r²SCAN+rVV10 with HSE06 band edges predicts that Te on the Zn site in zinc aluminum telluride (ZnAl₂Te₄) in I4̄ (at the defect's most favorable μ limit) has a formation energy ΔEf with the Fermi level at the center of the bandgap of 1.40 eV. r²SCAN+rVV10 with HSE06 band edges predicts that Sc-site Mn in Rb₂YScTe₄ in P2/m has a N_unpaired (q = +1) of 3, a N_unpaired (q = 0) of 4 and a N_unpaired (q = -1) of 5.